Calculated properties

| Compound | Space group | System | Functional | Remark | Surface energy [J/m2] |
|---|---|---|---|---|---|
| CaMgCl4 | I41/a | (001) surface | r²SCAN+rVV10 | - | 0.32 |
| Ir2Ga2Sn (112) | Pcca | - | r2SCAN | - | 1.44 |
| Sr4NiFeGe2O12 (111) | P4/mmm | - | r2SCAN | - | 1.15 |
| monoclinic barium orthotitanate (10-3) | - | - | r2SCAN | - | 0.71 |
| lanthanum fluoride selenide (11-24) | P63/mmc | - | r2SCAN | - | 0.74 |
| La5Sc3O12 (121) | P-1 | - | r2SCAN | - | 1.05 |
| HfTa2Co2CuInSn2 | Amm2 | (010) surface | r2SCAN | - | 1.32 |
| ArHgXe34 (0001) | P-6m2 | - | r²SCAN+rVV10 | - | 0.06 |
| In2Ga3AlAs6 (100) | P1 | - | r²SCAN+rVV10 | - | 0.77 |
| Ti8Fe8Co15 | F-43m | (311) surface | r2SCAN | - | 2.70 |
| Ti6Fe7Al16 (331) | Fm-3m | - | r2SCAN | - | 1.96 |
| SnO(SO4) | P4122 | (100) face | r2SCAN | may be polar | 1.23 |
| CaB3N (201) | P4/mbm | - | r2SCAN | - | 1.25 |
| Rb3GdHf2O4N2 (10-1) | C2/m | - | r2SCAN | - | 0.58 |
| tantala (001) | C2/m | - | r2SCAN | may be polar | 1.40 |
| La3Cu2Sb4 (301) | I-42d | - | r2SCAN | - | 0.85 |
| Mg5TeSe3S (010) | Cm | - | r²SCAN+rVV10 | - | 0.89 |
| Cu6Mg3As4S12 (01-12) | R3 | - | r2SCAN | may be polar | 0.44 |
| Zn2Sn2AsP3 (310) | C2 | - | r2SCAN | may be polar | 0.88 |
| β′-molybdenum(VI) oxide (001) | - | - | r²SCAN+U | may be polar | 1.75 |
| Na2BiSbO6 (001) | P21/c | - | r2SCAN | may be polar | 1.23 |
| orthorhombic lanthanum yttrium oxide (100) | - | - | r2SCAN | - | 1.17 |
| YZr2VO8 (112) | I-4 | - | r2SCAN | - | 1.29 |
| Cu3Al (100) | Pmmn | - | r2SCAN | - | 1.52 |
| Na3RhAu2Sn3 (10-11) | P-62m | - | r2SCAN | - | 0.65 |
| Mg3Co (11-20) | P63cm | - | r2SCAN | perhaps lowered by a distortion | 0.99 |
| Li2CuGeS4 (112) | I-42m | - | r2SCAN | - | 0.28 |
| CuSc31Se32S16 (131) | C2/m | - | r2SCAN | - | 0.52 |
| Ga7AlAs8 (311) | F-43m | - | r²SCAN+rVV10 | - | 1.05 |
| CaIr2Be2 (103) | I4/mmm | - | r2SCAN | - | 1.37 |
| rocksaline MgMoN2 (0001) | - | - | r2SCAN | - | 2.73 |
| KRh4Ga2Bi2 (001) | P4/mmm | - | r2SCAN | - | 0.28 |